DFT results

At the r²SCAN level, a Zn atom (bonded to 4 O; 2.50 Å from the defect) at an O vacancy holding one H (charge -1; as H on metal; the missing O was bonded to 1 In and 3 Zn; nearest metals Zn at 1.5 Å, Zn at 2.0 Å, Zn at 2.1 Å, In at 2.1 Å and In at 3.5 Å) in amorphous In-Zn oxide (In:Zn = 1:3) (remark: not checked against measurements; a learned potential made the glass; it may ionize in a larger cell; metals trap two of the electrons, and in HSE06 such forms are almost never as stable as charge +1; without the cell's charged background, about 0.2 eV higher per unit of positive charge; with the core hole its sign may differ) shows an initial-state Zn 1s binding energy relative to the average for zinc in the defect-free film of -0.04 eV and an initial-state ΔBE(Zn 1s) vs. the same atom without the defect of -0.09 eV.

According to r²SCAN, a Zn atom (bonded to 4 O; 3.84 Å from the defect) at an O vacancy (charge 0; the missing O was bonded to 1 In, 1 Ga and 2 Zn; nearest metals Zn at 1.6 Å, In at 1.9 Å, Zn at 2.3 Å, Ga at 2.5 Å and Zn at 3.2 Å) in amorphous oxide with a metal composition of In:Ga:Zn = 1:1:2 (remark: not checked against measurements; a learned potential made the glass; it may ionize in a larger cell; includes a lasting rearrangement of the glass; with the core hole its sign may differ) has an initial-state Zn 1s binding energy relative to the average for zinc in the defect-free film of 0.33 eV and an initial-state ΔBE(Zn 1s) vs. the same atom without the defect of 0.17 eV.

At the r²SCAN level, a Zn atom (bonded to 4 O; 3.26 Å from the defect) at an O vacancy holding two H (charge 0; as two H on metals; the missing O was bonded to 2 In and 1 Ga; nearest metals In at 1.8 Å, Ga at 1.8 Å, In at 2.3 Å, Ga at 3.1 Å and Ga at 3.2 Å) in amorphous In-Ga-Zn oxide (In:Ga:Zn = 1:3:2) (remark: not checked against measurements; a learned potential made the glass; with the core hole its sign may differ) shows an initial-state Zn 1s binding energy relative to the average for zinc in the defect-free film of 0.20 eV and an initial-state ΔBE(Zn 1s) vs. the same atom without the defect of 0.05 eV.

At the r²SCAN level, a Zn atom (bonded to 5 O; to 4 O without the defect; 3.06 Å from the defect) at interstitial H (charge -1; as H on metal; nearest metals Ga at 1.6 Å, In at 1.9 Å, Ga at 2.7 Å, Zn at 3.1 Å and Ga at 3.2 Å) in amorphous oxide with a metal composition of In:Ga:Zn = 2:2:1 (remark: not checked against measurements; a learned potential made the glass; usually not the lowest form at this charge; without the cell's charged background, about 0.2 eV higher per unit of positive charge; with the core hole its sign may differ) shows an initial-state Zn 1s binding energy relative to the average for zinc in the defect-free film of -0.26 eV and an initial-state ΔBE(Zn 1s) vs. the same atom without the defect of -0.07 eV.

At the r²SCAN level, a Zn atom (bonded to 4 O; 3.26 Å from the defect) at interstitial H (charge -1; as H on metal; nearest metals In at 1.7 Å, Ga at 2.7 Å, Zn at 3.0 Å, Zn at 3.3 Å and Ga at 3.5 Å) in low-density amorphous structure of InGaZnO4 at 5.24 grams per cubic centimetre (remark: not checked against measurements; a learned potential made the glass; usually not the lowest form at this charge; without the cell's charged background, about 0.2 eV higher per unit of positive charge; with the core hole its sign may differ) shows an initial-state Zn 1s binding energy relative to the average for zinc in the defect-free film of 0.00 eV and an initial-state ΔBE(Zn 1s) vs. the same atom without the defect of 0.08 eV.

At the r²SCAN level, a Zn atom (bonded to 4 O; 2.92 Å from the defect) at an O vacancy (charge +2; the missing O was bonded to 1 In and 2 Zn; nearest metals In at 2.3 Å, Zn at 2.6 Å, Zn at 2.9 Å, Zn at 2.9 Å and Zn at 3.1 Å) in amorphous oxide with a metal composition of In:Ga:Zn = 1:3:6 (remark: not checked against measurements; a learned potential made the glass; without the cell's charged background, about 0.2 eV higher per unit of positive charge; with the core hole its sign may differ) shows an initial-state Zn 1s binding energy relative to the average for zinc in the defect-free film of 0.03 eV and an initial-state ΔBE(Zn 1s) vs. the same atom without the defect of 0.16 eV.

According to r²SCAN, a Zn atom (bonded to 3 O and 1 H; to 4 O without the defect; 1.70 Å from the defect) at an O vacancy holding two H (charge 0; as two H on metals; the missing O was bonded to 1 In and 2 Ga; nearest metals Ga at 1.8 Å, In at 2.1 Å, Ga at 2.5 Å, Zn at 3.3 Å and Ga at 3.4 Å) in amorphous oxide with a metal composition of In:Ga:Zn = 2:3:1 (remark: not checked against measurements; a learned potential made the glass; with the core hole its sign may differ) has an initial-state Zn 1s binding energy relative to the average for zinc in the defect-free film of -0.41 eV and an initial-state ΔBE(Zn 1s) vs. the same atom without the defect of -0.11 eV.

At the r²SCAN level, a Zn atom (with a share of the trapped electrons; neighbours O at 1.94, 1.97 and 2.19 Å; nearest metal Ga at 2.37 Å; 2.88 Å from the defect) at interstitial H (charge -1; as a hydroxyl; nearest metals Ga at 2.4 Å, Ga at 2.4 Å, Ga at 2.4 Å, Ga at 2.5 Å and Ga at 2.8 Å) in amorphous oxide with a metal composition of In:Ga:Zn = 1:4:1 (remark: not checked against measurements; a learned potential made the glass; it may ionize in a larger cell; metals trap two of the electrons, and in HSE06 such forms are almost never as stable as charge +1; without the cell's charged background, about 0.2 eV higher per unit of positive charge; with the core hole its sign may differ) shows an initial-state Zn 1s binding energy relative to the average for zinc in the defect-free film of 0.21 eV and an initial-state ΔBE(Zn 1s) vs. the same atom without the defect of -0.01 eV.